Computed values

compound, theory, remark, harmonic free energy of adsorption at 10 Pa (200 °C) [eV], harmonic free energy of adsorption at 10 Pa (300 °C) [eV], harmonic free energy of adsorption at 10 Pa (400 °C) [eV]
adsorbed CH3CHO on Mo(110), RPBE//rev-vdW-DF2, the same calculation in rev-vdW-DF2 missed its lab check on binding energies, 0.19, 0.46, 0.73